Simulation summary

Ga3SeS2 [No. 2] / r2SCAN+rVV10 (remark: doubtful: it includes the strain energy of another functional's geometry) / ΔHf: -0.76 eV/atom
Al3SbAs2 [I-4m2] / PBEsol / ΔHf: -0.30 eV/atom
Sc3PTe2 [No. 139] / HSE06 / ΔHf: -1.44 eV/atom
CsAuZnTe2 [No. 67] / optB88-vdW / ΔHf: -0.66 eV/atom
VBrCl [No. 156] / rVV10 (remark: not the ground state) / ΔHf: -1.21 eV/atom
SnGe7 [No. 146] / PET-OMat-S (machine-learned potential) / ΔHf: 0.12 eV/atom
GaAl2BP4 [No. 38] / WC (remark: doubtful: it includes the strain energy of another functional's geometry) / ΔHf: -0.32 eV/atom
SrZn3In [No. 107] / r2SCAN / ΔHf: -0.28 eV/atom
Hf2Zr2C [No. 164] / r2SCAN+rVV10 / ΔHf: -0.47 eV/atom
KRbAu2 [P4/mmm] / r2SCAN / ΔHf: -0.31 eV/atom
BaFeZnF6 [No. 149] / TPSS (remark: doubtful: it includes the strain energy of another functional's geometry) / ΔHf: -2.71 eV/atom
IrAg3 [Pm-3m] / WC / ΔHf: 0.41 eV/atom
GaBNAs [No. 187] / r2SCAN+D3(BJ) / ΔHf: 0.05 eV/atom
MgHg2Zn3O6 [No. 156] / PBEsol / ΔHf: -1.21 eV/atom
Ti2TaAl3 [No. 47] / r2SCAN / ΔHf: -0.41 eV/atom
HfZrGa [No. 129] / BEEF-vdW / ΔHf: -0.34 eV/atom